First-principles data

vacancy-ordered double perovskite Cs2PdI6, -1% uniaxial strain parallel to [110] / hybrid DFT (HSE06) / theoretical VBM–CBM gap 0.39 eV
LuYAl2O6 (R32), +1.5% biaxial strain in the (10-10) plane / DFT-PBEsol (remark: doubtful: the cells may differ in a second way, such as a distortion that only some of them made, so their differences needn't come from the stated change) / theoretical VBM–CBM gap 4.96 eV
antifluorite potassium telluride / DFT-PBE / theoretical VBM–CBM gap 2.13 eV
AuCuBr2 (P3m1), on the lattice of AuCuCl2 / WC (remark: doubtful: the gap is so narrow that the bands may be crossed or inverted) / theoretical VBM–CBM gap 0.14 eV
BiFe2AlO6 (No. 146), -1.6% biaxial strain parallel to (0001) / SCAN / theoretical VBM–CBM gap 1.31 eV
Bi2Te2Se, sheet, +1.5% biaxial strain in its plane / DFT-PBEsol / theoretical VBM–CBM gap 0.74 eV
CaPdBr6 (R-3) / DFT-PBE / theoretical VBM–CBM gap 0.71 eV
HfMoSi2C4 (No. 156), -3% biaxial strain parallel to (0001) / DFT (r2SCAN) / theoretical VBM–CBM gap 0.00 eV